Simulation summary

## AlPN2, sheet
GGA-PBE results
calculated smallest valence-to-conduction band gap at the same k-point: 2.165 eV

## wurtzite beryllium telluride in P6₃mc, hexagonal
HSE06@PBE results
calculated smallest valence-to-conduction band gap at the same k-point: 3.489 eV
experiment: BeTe (F-43m): smallest direct gap = 4.1 eV (298 K)